Task: estimate the r2SCAN+rVV10 result for monoclinic Ca$_{3}$Y$_{2}$ScTe$_{6}$ in C2/m.
Answer: unscreened plasma energy of free electrons 3.61 eV, least unscreened plasma energy over polarisations 2.89 eV, lowest plasmon 1.56 eV, width of clear window above plasmon 0.00 eV, sunlight absorbed by an opaque piece 65 % and daylight through a 10 nm film 82 %

Task: estimate the r2SCAN+rVV10 result for rhombohedral Ta$_{2}$CSe$_{2}$ in R-3m.
Answer: unscreened plasma energy of free electrons 3.29 eV, least unscreened plasma energy over polarisations 1.14 eV, lowest plasmon 21.96 eV, sunlight absorbed by an opaque piece 52 %, daylight through a 10 nm film 48 % and width of hyperbolic range 0.24 eV